DFT results

[DFT-PBEsol] VMoC [P3m1], (11-20) surface, 5.9 Å film: density of states N(E) averaged over approximately E_F ± 0.2 eV = 0.995 states/eV per atom